Relaxed structures from a DFT study of Ca on Hf's site next to W on Hf's site in HfO2 (P21/c)

They can include metastable forms, forms that only their symmetry keeps from distorting, and reference structures, such as a clean host or a free molecule. Many lattices were held, and may come from another functional. Learned potentials proposed many of the starting structures, and made any amorphous part.

A supercell with the defect (1 Ca, 46 Hf, 96 O and 1 W atoms, charge -2, net moment 2 μB), relaxed in HSE06:
144
Lattice="-4.2489 10.3633 -5.2169 4.2489 10.3633 5.2169 11.0918 -5.1816 -5.2374" pbc="T T T"
Ca 7.746 5.334 -8.927
O 6.081 6.576 -7.854
O 6.535 3.743 -7.689
O 6.689 9.043 -7.738
O 8.478 0.866 -7.05
O 3.334 6.026 -7.023
O 8.48 11.249 -7.045
O 8.592 6.06 -6.869
Hf 5.099 4.973 -6.769
Hf 5.1 10.128 -6.769
Hf 7.31 2.381 -6.327
Hf 2.194 7.547 -6.308
Hf 7.33 7.507 -6.326
O 8.999 -1.697 -6.025
O 3.902 3.462 -6.023
O 9.015 3.458 -6.029
O 3.914 8.628 -6.037
O -1.221 8.661 -5.995
O 9.02 8.668 -6.026
O 10.771 -3.856 -5.441
O 10.852 1.272 -5.357
O 5.727 11.614 -5.35
O 10.845 11.583 -5.352
O 5.742 1.257 -5.346
O 0.642 6.415 -5.341
O 5.735 6.421 -5.303
O 10.853 6.45 -5.319
O 0.628 11.613 -5.332
O 6.217 3.925 -5.1
O 1.11 9.1 -5.116
O 6.218 9.106 -5.126
O -2.161 12.21 -4.454
O 8.048 1.72 -4.419
O 2.932 6.912 -4.414
O 8.014 6.943 -4.376
O 2.929 12.088 -4.423
O 8.034 12.078 -4.441
Hf 9.751 2.827 -4.176
Hf 4.663 7.986 -4.152
Hf 9.76 7.979 -4.153
Hf -0.485 13.172 -4.154
Hf 9.755 13.173 -4.16
Hf 9.802 -2.418 -4.14
Hf 4.658 2.81 -4.15
Hf -0.448 7.977 -4.121
Hf 4.646 13.163 -4.15
Hf 6.889 0.21 -3.7
Hf 11.983 0.226 -3.714
Hf 1.765 5.391 -3.693
Hf 6.867 5.401 -3.701
Hf 11.974 5.408 -3.718
Hf 1.751 10.568 -3.685
Hf 6.877 10.573 -3.716
Hf 11.985 10.571 -3.72
Hf 6.868 15.761 -3.703
O 8.6 -0.883 -3.422
O 3.491 4.326 -3.431
O 8.58 4.318 -3.419
O 3.499 9.509 -3.436
O 8.592 9.499 -3.422
O 3.477 14.676 -3.426
O 8.566 14.679 -3.437
O -1.486 9.421 -3.278
O 10.415 11.646 -2.76
O 5.312 1.331 -2.731
O 10.412 1.338 -2.747
O 0.196 6.512 -2.722
O 5.308 6.526 -2.717
O 10.401 6.509 -2.731
O 0.183 11.686 -2.7
O 5.317 11.696 -2.743
O 5.293 16.882 -2.734
O 5.785 -1.34 -2.503
O 5.787 3.845 -2.504
O 10.89 3.848 -2.538
O 0.672 3.852 -2.5
O 0.793 9.028 -2.491
O 5.795 9.027 -2.511
O 10.897 9.01 -2.512
O 0.676 14.209 -2.489
O 5.776 14.204 -2.507
O 2.507 0.867 -1.817
O 7.616 0.855 -1.812
O 7.603 6.037 -1.793
O 2.507 6.059 -1.813
O 12.71 6.061 -1.84
O 7.617 11.23 -1.821
O 2.527 11.251 -1.824
O 2.503 16.412 -1.812
W -0.871 10.141 -1.551
Hf 4.215 -0.222 -1.525
Hf -0.899 4.958 -1.518
Hf 4.231 4.974 -1.532
Hf 9.329 4.966 -1.542
Hf 4.227 10.151 -1.545
Hf 9.342 10.151 -1.547
Hf -0.898 15.324 -1.526
Hf 4.209 15.323 -1.532
Hf 1.334 2.367 -1.058
Hf 6.44 2.369 -1.09
Hf 11.54 2.376 -1.11
Hf 1.329 7.567 -1.094
Hf 6.442 7.559 -1.087
Hf 11.561 7.558 -1.091
Hf 1.311 12.718 -1.082
Hf 6.451 12.74 -1.095
Hf 1.302 17.935 -1.078
O 8.16 3.447 -0.823
O 3.071 3.483 -0.846
O 13.193 3.501 -0.821
O 3.066 8.645 -0.811
O 8.16 8.639 -0.816
O 3.041 13.822 -0.805
O 4.872 6.444 -0.11
O 9.98 6.439 -0.126
O 4.884 11.618 -0.135
O 0.152 19.366 0.001
O 5.373 3.935 0.099
O 10.448 3.928 0.094
O 0.235 3.952 0.108
O 0.226 9.139 0.063
O 5.367 9.112 0.095
O 10.461 9.111 0.104
O 0.251 14.271 0.118
O 5.357 14.277 0.109
O 2.06 6.932 0.804
O 7.179 6.906 0.8
O 12.284 6.908 0.797
O 2.083 12.07 0.793
O 7.19 12.081 0.791
O 2.067 17.256 0.795
Hf 3.788 8.001 1.078
Hf 8.901 7.988 1.073
Hf 3.792 13.167 1.08
Hf 6.002 5.397 1.528
Hf 6.008 10.581 1.515
O 2.639 4.366 1.787
O 2.602 9.495 1.8
O 7.728 9.486 1.806
O 2.612 14.66 1.811
O 4.444 6.531 2.496
O 4.453 11.689 2.46
O 4.93 9.039 2.685
Hf 3.351 10.151 3.698
